Computed values

Compound & Symmetry & Case & Method & Remark & Result \\
\hline
a free-standing (111) film of 6 cation layers cut from polar orthorhombic (Pca21) ZrO2 & - & polar axis c, with 1 × (OH⁻ added on the positive face and H⁺ added on the negative face) per 46 Å² cell & r²SCAN on r²SCAN+rVV10 geometries & not checked against measurements; sensitive to the arrangement of H & vacuum level at the polarization's positive face minus that at its negative face 0.45 eV \\
single Ta adatom on diamond(111) with one H on each top C atom & - & - & transition-state theory on r²SCAN+rVV10 & this method missed its lab check on barriers; the prefactor is assumed, and may be tenfold off; only a scale, as the barrier is under 3 kT & rate per path of hopping in the easiest direction (25 °C) 1.5e+12 s⁻¹; rate per path of hopping in the easiest direction (100 °C) 2.5e+12 s⁻¹; rate per path of hopping in the easiest direction (250 °C) 4.8e+12 s⁻¹; rate per path of hopping in the easiest direction (400 °C) 7.4e+12 s⁻¹ \\
monoclinic HfO2 & P21/c & Al on Hf's site next to W on Hf's site, charge 0, spin 1/2, about C1 symmetry, nucleus: O with 1 W at 1.93 Å and 2 Hf at 2.16 Å, 1.93 Å from the atom with the most spin & HSE06 & the sign means little, as η is near 1 & quadrupole coupling eQVzz/h of ¹⁷O -2.49 MHz; field-gradient asymmetry η 0.93 \\
Pd$_{2}$Si & P$\bar{6}$2m & free-standing (0001) slab, 0.55 nm thick,, 3-atomic-layer slab, Pd/Si-terminated on both sides with an as-cut spacing of 1.75 Å to the next Pd/Si layer, transport along [1$\bar{1}$00] at 300 K & PBEsol + non-self-consistent spin-orbit coupling on rescaled r²SCAN geometries & not checked against measurements & ballistic conductance per width 5.22 G₀/nm; ballistic conductance per cross-sectional area 0.746 ×10¹⁵ S/m²; ratio to the bulk's ballistic conductance per area 2.18; ratio to the bulk's conductivity (at the same constant relaxation time) 1.34 \\